* Pt$_3$Y$_7$ (space group P6$_3$mc, #186), temperature: 300: PET-OMat, anharmonic (SCPH), static frequency at 300 K, on a structure that the potential relaxed and DFT didn't lowest static optical phonon frequency at Γ (SCPH, ML potential, 300 K) 30 1/cm
* AgIn2AsTe2 (space group I-4m2), temperature: 300: PET-MAD, anharmonic (SCPH), static frequency at 300 K, on a structure that the potential relaxed and DFT didn't lowest static optical phonon frequency at Γ (SCPH, ML potential, 300 K) 31 1/cm